According to r2SCAN meta-GGA, tetragonal Ca5MgZn2 in I4/mcm (remark: metallic, and in good metals electrons carry most of the heat) has a K/μ of 2.54, a speed of sound (longitudinal) of 4.11 km/s, a v_t of 2.09 km/s, a mean sound velocity v_m of 2.34 km/s, a Debye characteristic temperature of 221 K and a minimum lattice thermal conductivity κ_min of 0.46 W m-1 K-1.

According to r2SCAN meta-GGA, K2AgCaF6 in P4/mmm has a minimum Ag–F interatomic distance of 2.13 Å, a minimum Ca–F interatomic distance of 2.20 Å and a minimum K–F interatomic distance of 3.00 Å.

At the r2SCAN meta-GGA level, trigonal BaMgZn2Si2 in P-3m1 shows a ⟨V_Bader⟩(Ba) of 27.6 Å3, a ⟨V_Bader⟩(Mg) of 6.3 Å3, a ⟨V_Bader⟩(Zn) of 19.2 Å3 and a ⟨V_Bader⟩(Si) of 27.7 Å3.

According to r²SCAN shifted to the HSE06 gap, monoclinic CaAgVO4 in P21/m has a direct absorption onset at α = 1 μm⁻¹ of 4.46 eV, a theoretical absorption threshold measured from the band-gap energy of 0.12 eV, a direct absorption onset at α = 10 μm⁻¹ of 4.57 eV, an α_direct at λ = 589 nm of 0.00 per μm and an ideal PCE at 0.5 μm absorber thickness (direct transitions only) of 0.0 %.